Computed values

HSE06 run on Mg2CdZn2Te5 (space group Imm2, #44), (010)-oriented surface, slab thickness = 8.9 Å finished: calculated bandgap = 2.73 eV
PET-OMAD-S (machine-learned potential) run on MgCdZn2S4 (space group R3m, #160) finished: lowest zone-center optical phonon frequency (negative if imaginary) = 42.16 cm-1
PBE run on Au2AgPd (space group P-6m2), (11-20) surface, 4.3 Å film finished: work function Φ = 4.96 eV
PET-OMat-S (machine-learned potential) run on MgSiN2 (space group R3m), (11-20) surface, 7.7 Å film finished: surface energy per unit area = 1.02 J m-2
r2SCAN run on wurtzite GaAs (space group P63mc), (10-10) surface, 3.4 Å film finished: ionization potential (IP) = 5.53 eV; vs experiment: GaAs (F-43m): ionisation energy = 5.47 eV (vacuum-cleaved surface)
r2SCAN run on CsRbCl2 (space group P4/mmm) (remark: doubtful: it includes the strain energy of another functional's geometry) finished: mixing energy relative to RbCl and CsCl in the Pm-3m structure = 12.20 meV/atom
rVV10 run on W2Mo2S3Se5 (space group P3m1) finished: calculated largest energy gap near the Fermi level = 0.652 eV, calculated electronic gap between occupied and empty levels = 0.652 eV
optB88-vdW run on Cd3CoSe4 (space group Amm2) finished: largest local spin magnetic moment μ_spin = 2.452 Bohr magnetons
PBEsol run on SiO2 (space group P1), neutral O vacancy (site 3 of 8), 24-atom cell, O-rich finished: defect formation enthalpy ΔHf = 5.68 eV
WC run on PtCu3 (space group Pm-3m) finished: calculated bandgap = 0.00 eV; vs experiment: band gap = 0 eV (ordered L1_2, metallic, no gap)
PBE run on Sn2PtS3Se3, neutral selenium vacancy defect (site 1 of 3) in a sheet, 27-atom host supercell (remark: doubtful) finished: CBM depth below vacuum = 4.71 eV
CHGNet 0.3.0 (machine-learned potential) run on CoAl2 (space group P-3m1) finished: cell volume per atom = 13.6 Å³ per atom
PBEsol run on Sc2Ga3AlN6 (space group Cm) finished: crystallographic density Dx = 4.667 g/cm³, average nearest-neighbor distance ⟨dNN⟩ = 1.951 Å, unit cell dimension a = 16.97 Å, b = 3.243 Å, lattice parameter c = 5.615 Å, β (conventional cell) = 109.3 degrees
PBE run on LaY7O8H8 (space group P4mm, #99) finished: mixing energy relative to LaOH and YOH in the P4/nmm structure = 10.16 meV/atom
PBEsol run on LiNbO3-type TiMnO3 finished: unit cell dimension a = 5.103 Å, lattice parameter c = 13.82 Å; vs experiment: a = 5.205, c = 13.699 Å (II, 298 K)
PET-OMat-S (machine-learned potential) run on Hf8C5 (space group R-3m, #166) finished: E_form = -0.81 eV atom⁻¹